Simulation summary

At the DFT (r2SCAN) level, Nb2CN in P4/mmm (uniaxial strain ∥ [100]: +4.5%, transverse dimensions constant) shows an average DOS within approximately ±0.2 eV of the Fermi level of 0.459 states/eV per atom, an avg. Fermi velocity v_F of 7.709 10⁵ m/s, an E(ε) − E(0) of 34.40 meV/atom and a tension-positive uniaxial stress of 21.08 GPa.
At the DFT-PBE level, RuNiAl2 intermetallic in P4/mmm shows an average DOS within approximately ±0.2 eV of the Fermi level of 0.349 states/eV per atom and an avg. Fermi velocity v_F of 5.346 10⁵ m/s.
At the DFT-PBE level, InBiS2 (indium bismuth sulfide) in P-6m2 (1.5 GPa) (remark: doubtful) shows an average DOS within approximately ±0.2 eV of the Fermi level of 0.210 states/eV per atom.
At the DFT (r2SCAN) level, Zr2AlC MAX phase in P6_3/mmc (-1% strain applied along the [0001] axis) shows an average DOS within approximately ±0.2 eV of the Fermi level of 0.315 states/eV per atom, an E(ε) − E(0) of 1.172 meV/atom and a tension-positive uniaxial stress of -2.167 GPa.
According to DFT-PBEsol, AuInB2C2 in P-3m1 (at 3 GPa) has an average DOS within approximately ±0.2 eV of the Fermi level of 0.199 states/eV per atom.
At the r2SCAN+D3(BJ) level, AuGaNI in R3m shows an average DOS within approximately ±0.2 eV of the Fermi level of 0.296 states/eV per atom and an avg. Fermi velocity v_F of 6.806 10⁵ m/s.
At the WC level, FeCo2Ni intermetallic in P4/mmm shows an average DOS within approximately ±0.2 eV of the Fermi level of 0.926 states/eV per atom, an avg. Fermi velocity v_F of 3.068 10⁵ m/s, a spin polarisation in the vicinity of the Fermi level of -63.08 % and a largest atomic spin magnetic moment of 2.682 μB.
At the DFT-PBEsol level, Fe2MnPt3Ni2 intermetallic in Cmmm shows an average DOS within approximately ±0.2 eV of the Fermi level of 0.926 states/eV per atom, a spin polarisation in the vicinity of the Fermi level of -32.52 % and a largest atomic spin magnetic moment of 3.187 μB.
According to DFT (LDA), MoGaAs (molybdenum gallium arsenide) in I4mm (biaxially strained by -0.8% in the (110) plane) has an average DOS within approximately ±0.2 eV of the Fermi level of 0.222 states/eV per atom, an avg. Fermi velocity v_F of 3.598 10⁵ m/s, an E(ε) − E(0) of 2.416 meV/atom and a mean in-plane stress σ_∥ (positive = tensile) of -3.578 GPa.
According to DFT (LDA), orthorhombic arsenic has an average DOS within approximately ±0.2 eV of the Fermi level of 0.092 states/eV per atom, a Hill-averaged shear modulus G_H of 19.95 GPa, a Hill Young's modulus E_H of 51.39 GPa and an isotropic Poisson ratio (VRH) of 0.288. Experimentally, As (R-3m) has a Young's modulus of 39 GPa.
According to DFT-PBEsol, ordered HfGe0.5Sn0.5 in P3m1 has an average DOS within approximately ±0.2 eV of the Fermi level of 0.832 states/eV per atom and an avg. Fermi velocity v_F of 4.888 10⁵ m/s.
According to DFT (LDA), indium monosulfide in P6_3/mmc (initial structure: wurtzite) has an average DOS within approximately ±0.2 eV of the Fermi level of 0.476 states/eV per atom and an avg. Fermi velocity v_F of 5.798 10⁵ m/s.